DFT results

formula, symmetry, case, method, remark, ΔE_f [eV]
Ba2Au3Sn4As, P-4m2, "neutral Au interstitial, 30-atom host supercell, chemical potentials taken from the elemental phases", SG4, doubtful: it includes the strain energy of another functional's geometry, 0.3